First-principles data

GGA-PBEsol run on Ga4Se3S2 (C2/m) finished: V/N = 19.9 Å³ per atom
r²SCAN run on CdMgZn3O5 (P1), +2.4% uniaxial strain along [010] finished: V/N = 12.7 Å³ per atom
r²SCAN run on BaNi2Sb2 (I4/mmm) finished: V/N = 22.9 Å³ per atom
EAM (force field) run on Pd6Cu (R-3) finished: bulk modulus K = 188 GPa